Simulation summary

the asymmetric 61.9° grain boundary (1 -5 5)/(-7 -1 1) (Σ17) in A15 Mo3Si was studied in DFT (r2SCAN), where its maximum interstitial hole radius, hole centre to nearest atom centre equals 2.20 Å.